vacancy-ordered double perovskite cesium hexabromostannate(IV) [No. 225] by PBEsol (remark: doubtful) → low-frequency dielectric constant 7